## SrSnGe$_2$ (P4/mmm), under 0.5 GPa
DFT (PBE) results
remark: doubtful
DOS near E$_F$ (about ±0.2 eV): 0.511 states/eV per atom
average electron speed at the Fermi level: 5.511 10⁵ m/s

## AgSb$_2$Au (Cmmm)
DFT (PBE) results
DOS near E$_F$ (about ±0.2 eV): 0.389 states/eV per atom
average electron speed at the Fermi level: 12.17 10⁵ m/s